{"compound": "orthorhombic VTi₄CN₄", "space_group": "Immm, no. 71", "method": "GFN1-xTB (tight binding)", "lowest optical phonon at the zone centre (negative if imaginary) [cm⁻¹]": 147.1}
{"compound": "rhombohedral BiZn₂Br", "space_group": "R3̄m, no. 166", "method": "MACE-MPA-0 (machine-learned potential)", "remark": "doubtful: it relaxed to a cell whose proportions differ from the given one's by over 8%", "formation energy [eV/atom]": -0.14}